Crystal & Space group & Method & Band centre from the valence band top (filled shells, Te 5p) [eV] & Electrons per atom (filled shells, Se 4p) & Band centre from the valence band top (filled shells, Se 4p) [eV] \\
\hline
Cu2HfTe2Se & C2/m & r2SCAN & -3.47 & 4.6 & -3.61 \\